formula  space group  system  theory  phonon frequency at 50% of cumulative κ_lat (grain size 100 nm) [cm⁻¹]  phonon frequency at 90% of cumulative κ_lat (grain size 100 nm) [cm⁻¹]
cubic Zn2Ti3O8  -  300 K  DFT-r2SCAN  61  125
Sr7Sn(BO3)6  R-3  300 K  DFT-r2SCAN  47  189
sodium lutetium sulfide (NaLuS2)  R-3m  600 K  DFT-r2SCAN  75  154
SrNi2TeO6  R3  300 K  r²SCAN+U  67  162
Sr2LaNbN4  Pmn2_1  300 K  DFT-r2SCAN  61  148
SrNi2O4  P2_1/m  300 K  r²SCAN+U  101  278
MgGaAlSe4  I-4  at 600 K  r²SCAN+rVV10  49  103
platinum disulfide (PtS2)  R-3m  300 K  r²SCAN+rVV10  96  155
Ca2Cu2ZrS5  C2/m  at 300 K  DFT-r2SCAN  61  178
Zn4MnSe5  R3m  300 K  DFT-r2SCAN  62  123
ZnPt3O6  Cmmm  at 600 K  DFT-r2SCAN  96  392
SrMnRhO6  P312  at 600 K  DFT-r2SCAN  82  301
Ho2Cu(SO4)2(TeO3)2  P-1  600 K  DFT-r2SCAN  50  423
BaCo2Sn2O7  C2/m  300 K  r²SCAN+U  92  312
TlCuZrSe3  Cmcm  300 K  DFT-r2SCAN  74  158
YCoTeO6  P-31c  at 300 K  r²SCAN+U  104  258
ordered Mg0.25Zn0.75S  Pm  600 K  DFT-r2SCAN  61  127
TiVO3  R-3  300 K  r²SCAN+U  125  274
ZnAlON  Pmc21  at 600 K  DFT-r2SCAN  109  468
TiVO4  Cm  300 K  r²SCAN+U  128  311
Al2BiAs  I-42d  at 300 K  r²SCAN+rVV10  56  128
GaAsSeS3  P1  300 K  r²SCAN+rVV10  50  115
MnHfSe4  P2/m  300 K  r²SCAN+rVV10  47  118
SrCa2S3  P-3m1  600 K  DFT-r2SCAN  105  200